Relaxed structures from a DFT study of La on Hf's site next to Ti on Hf's site in HfSiO4 (I41/amd)

They can include metastable forms and reference structures, such as a clean host or a free molecule. Learned potentials proposed many of the starting structures, and made any amorphous part.

A periodic cell (Hf28LaO120Si30Ti, charge -1), relaxed in HSEsol:
180
Lattice="9.8199 3.2733 8.8908 3.2733 -9.8199 -8.8908 -3.2733 9.8199 -8.8908" pbc="T T T"
O 0.02 1.218 -15.896
Si 0.002 0.012 -14.82
O 1.195 -3.258 -14.377
O 1.208 -0.012 -13.743
Hf 3.278 -0.019 -13.333
Si 0.018 3.266 -13.336
O 3.305 -2.077 -12.926
O 3.275 2.051 -12.924
O 0.042 2.055 -12.272
O 0.039 4.474 -12.267
Si 3.135 -3.276 -11.845
Si 3.287 3.255 -11.849
O 2.063 -0.061 -11.436
O 4.473 -0.027 -11.445
O -2.069 6.542 -11.438
O 1.806 -3.267 -11.004
O 2.089 3.244 -10.769
O 4.491 3.267 -10.777
O 4.157 -3.279 -10.604
Si 3.273 -6.469 -10.356
Si 3.271 -0.08 -10.361
Hf 0.033 3.261 -10.365
Hf 6.554 3.33 -10.38
O 6.549 -1.011 -10.007
O 0.008 1.203 -9.963
O -0.001 5.32 -9.959
O 6.546 1.343 -9.928
O 3.281 -7.698 -9.3
O 3.252 -5.264 -9.261
O 3.252 -1.284 -9.263
O 3.278 1.15 -9.305
O 3.271 5.324 -9.301
Hf 3.276 -9.795 -8.893
Si 6.543 0.12 -8.887
Hf 3.285 3.245 -8.889
Si -0.012 6.524 -8.886
Ti 3.314 -3.276 -8.785
O 1.311 -3.268 -8.497
O 1.216 3.26 -8.469
O 5.34 3.315 -8.474
O 7.764 3.332 -8.473
O 5.18 -3.274 -8.282
O 5.343 -6.575 -7.811
O 1.202 0.008 -7.819
O 5.336 0.036 -7.811
O 7.746 0.046 -7.815
O -1.213 6.542 -7.806
O 1.202 6.536 -7.834
Hf 3.277 -6.527 -7.408
Hf 3.267 -0.023 -7.413
Si -0.002 3.267 -7.406
Si 6.551 3.3 -7.408
Hf 3.274 6.538 -7.426
Si 6.505 -3.276 -7.339
O 3.237 -4.474 -6.996
O 3.234 -2.076 -6.993
O 3.279 2.05 -7.021
O 9.812 2.079 -7.002
O 3.27 4.464 -7.002
O 6.518 -4.496 -6.284
O 6.517 -2.056 -6.285
O -0.017 2.062 -6.335
O 6.556 2.083 -6.345
O 0 4.475 -6.334
O 6.542 4.497 -6.329
O 0.002 8.599 -6.323
Hf 6.55 -6.561 -5.921
Si 3.266 -3.276 -5.919
Hf 0 0.002 -5.93
Hf 6.537 0.01 -5.927
Si 3.271 3.25 -5.935
Hf 0.001 6.539 -5.92
Hf 6.555 6.56 -5.933
O 8.597 0.003 -5.552
O 2.066 6.544 -5.589
O 4.495 6.548 -5.572
O 4.49 -6.541 -5.524
O 2.061 -0.003 -5.52
O 4.472 -0.018 -5.519
O 8.627 6.544 -5.513
O 8.604 -3.287 -4.863
O 2.054 3.208 -4.876
O 4.487 3.222 -4.876
O 8.609 3.308 -4.865
O 2.062 9.878 -4.876
O 2.069 -3.282 -4.836
O 4.476 -3.278 -4.849
Hf 6.546 3.284 -4.45
Si 3.274 6.547 -4.517
Hf 6.544 -3.277 -4.424
Si 3.266 -0.016 -4.447
Si 9.774 0.01 -4.448
Hf 0.002 3.282 -4.439
O 6.55 -5.352 -4.017
O 6.541 -1.206 -4.02
O -0.006 1.218 -4.033
O 6.539 1.209 -4.04
O 0.022 5.345 -4.038
O 6.57 5.351 -4.043
O 6.575 7.761 -4.048
O 3.254 5.262 -3.556
O 3.259 7.832 -3.558
O 9.826 -5.314 -3.385
O 3.263 -1.23 -3.382
O 9.688 -1.214 -3.405
O 3.266 1.184 -3.373
O 9.685 1.234 -3.405
Hf 3.267 -3.294 -2.96
Hf 9.817 -3.244 -2.967
Si -0.001 0.011 -2.964
Si 6.522 0.005 -2.961
Hf 3.272 3.245 -2.978
Hf 9.815 3.267 -2.966
Si 6.634 6.556 -2.966
Hf 3.273 9.849 -2.979
O 1.2 3.301 -2.551
O 5.343 3.261 -2.57
O 7.75 3.295 -2.554
O 5.343 9.844 -2.568
O 5.335 -3.279 -2.545
O 7.75 -3.285 -2.55
O 11.884 -3.214 -2.541
O 1.202 -0.001 -1.889
O 5.319 -0.011 -1.888
O 7.711 0.012 -1.868
O 7.859 6.548 -1.924
O 5.497 6.562 -1.848
Si 6.545 -3.284 -1.477
Hf 3.267 -0.052 -1.485
Hf 9.764 0.012 -1.491
Si 6.54 3.28 -1.484
La 3.202 6.547 -1.49
Si 6.537 9.831 -1.479
O 9.829 -4.446 -1.081
O 3.255 -2.099 -1.075
O 9.808 -2.045 -1.075
O 9.801 2.07 -1.073
O 3.292 4.286 -1.113
O 3.268 1.934 -1.035
O 6.55 -2.073 -0.409
O 6.539 2.066 -0.417
O 6.546 4.478 -0.398
O 6.547 8.632 -0.396
O 6.534 11.046 -0.412
Si 9.826 -3.248 -0.003
Hf 6.553 0 0.011
Si 3.277 3.156 0.008
Si 9.816 3.272 0
Hf 6.542 6.555 0.011
O 2.062 -0.046 0.419
O 4.489 -0.047 0.423
O 8.661 0.01 0.425
O 8.616 6.545 0.409
O 4.501 6.545 0.575
O 8.617 -3.263 1.058
O 11.03 -3.265 1.073
O 4.48 3.223 1.088
O 8.611 3.268 1.073
Si 3.274 -0.024 1.485
Si 9.905 0.009 1.464
Hf 6.547 3.279 1.48
Hf 6.537 9.831 1.486
O 6.56 -1.202 1.889
O 6.555 1.211 1.871
O 6.581 5.337 1.906
O 6.572 7.767 1.905
O 9.864 -1.196 2.542
O 3.26 1.191 2.549
O 9.877 1.214 2.545
Si 6.554 0.012 2.956
Si 6.548 6.552 2.967
O 5.343 3.283 3.374
O 7.758 3.27 3.371
O 7.772 0.051 4.011
O 7.751 6.567 4.05
Hf 9.823 0.007 4.439
Si 6.551 3.29 4.442
O 9.823 2.076 4.854
O 6.551 2.091 5.518
O 8.617 3.305 7.002
